At the PBEsol level, AgCuIn2Te4 (I-4) (at 2 GPa) (remark: without LO-TO splitting) shows a highest Γ-point phonon frequency of 188 cm-1.

At the PBEsol level, ordered In0.75Ga0.25Sb (Amm2) shows a G_VRH of 21.55 GPa, a Young's modulus (Voigt–Reuss–Hill average) of 55.62 GPa, a νH of 0.290, a calculated Vickers hardness (empirical relation) of 3.254 GPa, an aggregate compressional wave velocity VP of 3.593 km/s and a vt (polycrystal) of 1.952 km/s.

At the r2SCAN level, ordered In1.5Ga0.5S2Te (Cm) shows an atomic volume of 29.7 Å^3/atom.

At the r2SCAN level, GaB3N3As (R3m) (on the lattice of AlB3N3As) shows a frequency of the lowest Γ-point optical mode (negative values denote imaginary frequencies) of 96.94 cm-1.

At the PBEsol level, CsKPdC2 (P3m1) (remark: without LO-TO splitting) shows a highest Γ-point phonon frequency of 1825 cm-1.

At the mBEEF level, Co3Ge (Pm-3m) shows an electronic density of states near the Fermi level (within about 0.2 eV) of 1.269 states/eV per atom, an average electron speed at the Fermi level of 2.452 10⁵ m/s, a spin polarization near EF of -59.77 % and a maximum spin magnetic moment on a single atom of 1.648 Bohr magnetons.

According to PBEsol, SrAsH (P2_1/m) (remark: without LO-TO splitting) has a highest Γ-point phonon frequency of 1866 cm-1.

At the BEEF-vdW level, Y3InN (Pm-3m) (+1.5% biaxial strain in the (001) plane) shows a frequency of the lowest Γ-point optical mode (negative values denote imaginary frequencies) of 107.8 cm-1.

According to optB88-vdW, MgAg2GeO4 (I-4) (remark: doubtful: it includes the strain energy of another functional's geometry) has an E_f of -1.51 eV atom⁻¹.

At the HSE06 level, Ca3SnTe4 (I-42m) shows a theoretical direct gap Eg,dir of 2.187 eV and a reciprocal of the direction-averaged inverse hole effective mass of 0.995 m_e.

At the PBEsol level, LaYO3 (P3m1) (-0.75% biaxial strain in the (0001) plane) shows an atomic volume of 14.5 Å^3/atom.

According to PBEsol, ScAu2Zn (P4/mmm) has an elastic tensor component C13 of 121.4 GPa, an elastic tensor component C33 of 148.8 GPa, an elastic tensor component C44 of 49.93 GPa, a polarization-averaged intraband plasma energy of 6.046 eV, an intraband plasma energy for polarisation parallel to the basal plane of 6.144 eV and an ωp ∥ c of 5.846 eV.

According to PET-OMAD-S (machine-learned potential), Al3P2As (Pmn21) has a Debye temperature ΘD from the average sound velocity of 451.1 K.

At the LDA level, LaAu2Al (R-3m) shows a frequency of the lowest Γ-point optical mode (negative values denote imaginary frequencies) of 84.31 cm-1.

According to r2SCAN, Mn2GeS4 (I-42m) (on the lattice of Mn2GeSe4) (remark: doubtful: it relaxed to a cell whose proportions differ from the given one's by over 8%; without LO-TO splitting) has a highest Γ-point phonon frequency of 346 cm-1.

According to PBEsol, ordered Cd0.8Hg0.2S (I-4m2) has a reciprocal of the direction-averaged inverse hole effective mass of 0.216 m_e, a G_VRH of 17.28 GPa, a Young's modulus (Voigt–Reuss–Hill average) of 47.38 GPa, an elastic tensor component C11 of 90.55 GPa and an elastic tensor component C12 of 38.55 GPa.